{"formula": "Y2AsSb", "sg": "P-3m1, trigonal", "xc": "GGA-PBEsol", "average DOS within approximately ±0.4 eV of the Fermi level [states/eV per atom]": 0.220, "energy difference ΔE with respect to the P63/mmc ordered configuration [meV per atom]": 35.80}
{"formula": "Pt2PdCo3", "sg": "Amm2, orthorhombic", "case": "spins antiparallel between neighbouring (010) planes", "xc": "r²SCAN", "average DOS within approximately ±0.4 eV of the Fermi level [states/eV per atom]": 0.903, "highest spin magnetic moment among all atomic sites [μB]": 2.149}
{"formula": "YZrTiNi9", "sg": "R3m", "case": "-2% biaxial strain in the (0001) plane", "xc": "vdW-DF2", "average DOS within approximately ±0.4 eV of the Fermi level [states/eV per atom]": 1.055}
{"formula": "Sn5Co2Y4", "sg": "C2/m, monoclinic", "case": "-0.5% isotropic strain within the (010) plane", "xc": "r²SCAN", "average DOS within approximately ±0.4 eV of the Fermi level [states/eV per atom]": 0.592, "E_strained − E_unstrained [meV per atom]": 0.531, "mean in-plane normal stress in the tension-positive convention [GPa]": -0.766}